Simulation summary

## Fe₂Ir₉Cu (P4/mmm, #123)
r²SCAN results
N(E_F) including spin-orbit coupling: 1.02 per eV per atom
cohesion energy calculated with SO coupling: 5.89 eV per atom

## Zr₂TaRh₃ (Immm, #71)
r²SCAN results
N(E_F) including spin-orbit coupling: 0.41 per eV per atom
cohesion energy calculated with SO coupling: 6.50 eV per atom

## HfPd₉Bi₂ (P4/mmm, #123)
r²SCAN results
N(E_F) including spin-orbit coupling: 0.52 per eV per atom

## La₄SnAsS₂ (P2/m, #10)
r2SCAN+rVV10 results
N(E_F) including spin-orbit coupling: 0.35 per eV per atom

## Au₂RuCl₆ (C2/c, #15)
r2SCAN+rVV10 results
N(E_F) including spin-orbit coupling: 0.32 per eV per atom

## Pd₂Pt₄Ag (C2/m, #12)
r²SCAN results
N(E_F) including spin-orbit coupling: 1.29 per eV per atom

## Ce4AsTe3 (I4/mmm)
r2SCAN+rVV10 results
N(E_F) including spin-orbit coupling: 0.95 per eV per atom

## Sr₂Ni₃IrSb₄ (P4̄m2, #115)
r²SCAN results
N(E_F) including spin-orbit coupling: 0.65 per eV per atom

## La₂Pt₉Ga₁₆ (Immm, #71)
r²SCAN results
N(E_F) including spin-orbit coupling: 0.32 per eV per atom

## La₂Ir₃PdAl₄ (P4̄m2, #115)
r²SCAN results
N(E_F) including spin-orbit coupling: 0.59 per eV per atom

## Hf₅FeZn₄ (P4/mmm, #123)
r²SCAN results
N(E_F) including spin-orbit coupling: 0.36 per eV per atom
cohesion energy calculated with SO coupling: 4.29 eV per atom

## ThFe₅ (P6/mmm, #191)
r²SCAN results
N(E_F) including spin-orbit coupling: 0.65 per eV per atom

## BiSc₂WO₈ (Cmmm, #65)
r²SCAN results
N(E_F) including spin-orbit coupling: 0.14 per eV per atom

## Ba₃CaPt (P4₁, #76)
r²SCAN results
N(E_F) including spin-orbit coupling: 0.80 per eV per atom

## Ni₄PtCu₁₅ (P4/mmm, #123)
r²SCAN results
N(E_F) including spin-orbit coupling: 0.53 per eV per atom
cohesion energy calculated with SO coupling: 4.09 eV per atom

## IrAsO₄ (I4₁md, #109)
r²SCAN results
N(E_F) including spin-orbit coupling: 0.18 per eV per atom